Simulation summary

Q: What does DFT-r2SCAN give for a-C:H (36% H) containing one added Sn atom (charge 0, mean over cells) (remark: the glass is a bond-switching model)?
A: The Q<sub>Bader</sub>(Sn) at the saddle point of the migration path is 0.35 e, the total magnetic moment at the transition state of migration is 0.0 μ_B, the nearest-neighbor distance of Sn at the transition state of migration is 2.05 angstrom and the host strain energy at the saddle point of the hop is 1.01 eV.

Task: estimate the r2SCAN on r2SCAN+rVV10 geometries result for a Sn atom (bonded to 4 Cl, and to O of the surface) of intact adsorbed SnCl4 on (101)-oriented α-cristobalite SiO<sub>2</sub> with surface concentrations of 2.4 × 10¹⁴ OSi(CH3)3/cm² and 2.4 × 10¹⁴ OH/cm² (coverage 0.61 per nm²) (remark: one of several forms of this termination; less sure, as electrons probably drifted into a level that the hole pulls down).
Answer: Bader charge of Sn with the core hole (hole charge included) 2.25 e and adsorbate's uptake of Bader electrons in response to core ionisation (overstates the charge transfer) 0.19

Q: What does r2SCAN on r2SCAN+rVV10 geometries give for a Sn atom (bonded to 3 N, and to As of the surface) of intact adsorbed Sn(NMe2)4 on bare, unpassivated (110) GaAs (coverage 0.74 per nm²) (remark: partly dissociated, with a bond stretched by over 18%)?
A: The ground-state QTAIM charge of Sn is 1.79 e, the Bader charge of Sn with the core hole (hole charge included) is 1.86 e and the adsorbate's uptake of Bader electrons in response to core ionisation (overstates the charge transfer) is 0.49.

Q: What does DFT-r2SCAN give for Sn<sub>i</sub> diffusion in TiC (Fm-3m, no. 225)?
A: The Bader atomic charge of tin in the transition-state configuration is 1.07 e, the magnetic moment of Sn at the transition state is 0 μ_B, the transition-state relaxation volume is 30.6 Å3, the minimum Sn-C distance at the transition state is 1.96 angstrom and the minimum Sn-Ti distance at the transition state is 2.23 angstrom.